When Mg deposited on Ga2AsP(001) is calculated with r2SCAN with HSE06 band edges (remark: this method failed a lab check: a barrier's change between two contacts on one III–V crystal; this method failed a lab check: a barrier's change between two nitrides or other such compounds on Si or Ge), the electron barrier is 1.06 eV and the hole barrier is 0.747 eV. When a bilayer with WSi2N4 on top of PbBi2Te4 is calculated with r2SCAN+rVV10 with HSE06 band edges, the electron barrier from the lower sheet into the upper is 1.98 eV. When Mg4TiN4 (P-1) is calculated with r2SCAN+rVV10, the work of adhesion to Ag(111) by r2SCAN+rVV10 is 1.13 J/m², the energy of the interface with Ag(111) by r2SCAN+rVV10 is 1.64 J/m² and the wetting ratio with Ag(111) by r2SCAN+rVV10 is 0.48. When Pm-3m ScPt3(110) on Ia-3 La2O3(110) is calculated with r2SCAN+rVV10, the shortest distance across is 1.99 Å and the interface dipole is 2.24 eV. We ran r2SCAN+rVV10 with HSE06 band edges on monoclinic SrBi2O4(100) grown on cubic ZnS(110) and found that its valence offset (film less substrate) is 0.143 eV and its conduction offset (film less substrate) is 0.272 eV. We ran r2SCAN+rVV10 on hexagonal Be(0001)/tetragonal InGaP2(100) [zincblende (110)] (remark: this method failed a lab check: work of separation) and found that its work of separation is 1.38 J/m². We ran r2SCAN+rVV10 with HSE06 band edges on hexagonal MoS2(0001) grown on rhombohedral NaRhO2(0001) and found that its valence offset (film less substrate) is 0.163 eV and its conduction offset (film less substrate) is -1.64 eV. When InAs/In0.6875Al0.3125As0.9375Sb0.0625 on InAs(001) is calculated with HSE06+SOC, the electron barrier from the first layer into the second is 0.374 eV, the hole barrier from the first layer into the second is -0.00105 eV, the calculated first layer's gap is 0.300 eV and the calculated second layer's gap is 0.673 eV. We ran r2SCAN+rVV10 with HSE06 band edges on cubic TiN(100) on top of rhombohedral GeTe(11-20) (remark: this method failed a lab check: a barrier's change between two metals on one substrate) and found that its electron barrier is 0.260 eV. We ran r2SCAN+rVV10 with HSE06 band edges on Cmcm La3TaO7(100) on Fdd2 Ag2O3(010) and found that its valence offset (film less substrate) is 0.490 eV and its conduction offset (film less substrate) is 3.72 eV. When R-3m Pt2Te3(0001) on P63/mmc Ru(0001) is calculated with r2SCAN+rVV10, the work of separation is 2.01 J/m², the shortest distance across is 2.57 Å and the contact potential is -0.447 eV. When face-centered cubic Au(100)/tetragonal Rb2HgO2(001) is calculated with r2SCAN+rVV10, the shortest distance across is 3.75 Å and the interface dipole is 2.22 eV. When hexagonal Mg(0001) on top of InSe(0001) [P6_3/mmc] is calculated with r2SCAN+rVV10 with HSE06 band edges (remark: this method failed a lab check: a barrier's change between two metals on one substrate), the electron barrier is -0.320 eV and the hole barrier is 1.44 eV. We ran r2SCAN+rVV10 on PtSSe on ZrSSe and found that its binding energy is 14.5 meV/Å², its spacing is 3.44 Å and its interface dipole is -0.0912 eV. When tetragonal MoSi2(001) on top of tetragonal Cu2ZnSiTe4(001) is calculated with r2SCAN+rVV10 with HSE06 band edges (remark: this method failed a lab check: a barrier's change between two metals on one substrate), the electron barrier is 0.402 eV and the hole barrier is 0.476 eV. We ran r2SCAN+rVV10 on tetragonal Ba2SnO4(001)/orthorhombic Ba2In2O5(100) and found that its shortest distance across is 2.11 Å. We ran r2SCAN+rVV10 on R-3m Ca2AsI(10-14) on P-4m2 CdZnTe2(001) [zincblende (100)] and found that its work of separation is 0.887 J/m², its shortest distance across is 2.44 Å and its interface dipole is -1.26 eV. When tetragonal Bi2O2Se(103)/trigonal Ge2Sb2Te5(0001) is calculated with r2SCAN+rVV10, the work of separation is 0.381 J/m², the shortest distance across is 3.16 Å and the interface dipole is 0.0688 eV. We ran r2SCAN+rVV10 with HSE06 band edges on cubic ZnSe(110) grown on tetragonal ThOTe(001) and found that its valence offset (film less substrate) is -0.706 eV and its conduction offset (film less substrate) is 1.09 eV. When hexagonal LaGa2(10-12) on top of orthorhombic InPO4(112) is calculated with r2SCAN+rVV10 with HSE06 band edges (remark: this method failed a lab check: a barrier's change between two metals on one substrate), the electron barrier is 0.885 eV and the hole barrier is 3.64 eV. We ran r2SCAN+rVV10 with HSE06 band edges on cubic Ar(100) grown on cubic Si(100) and found that its valence offset (film less substrate) is -5.91 eV and its conduction offset (film less substrate) is 3.38 eV. When cubic RuTe2(110) grown on monoclinic HfSe3(001) is calculated with r2SCAN+rVV10 with HSE06 band edges, the valence offset (film less substrate) is -0.545 eV and the conduction offset (film less substrate) is -0.671 eV. When monolayer MoTe2 contacted by Td-MoTe2 is calculated with r2SCAN+rVV10, the unrelaxed work of separation is 0.336 J/m², the spacing is 3.38 Å, the work function of the contact is 4.81 eV and the change of vacuum level on adding the sheet is -0.0240 eV. When orthorhombic Hf3AlN(010)/cubic CdTe(110) is calculated with r2SCAN+rVV10, the shortest distance across is 2.80 Å and the interface dipole is -0.113 eV.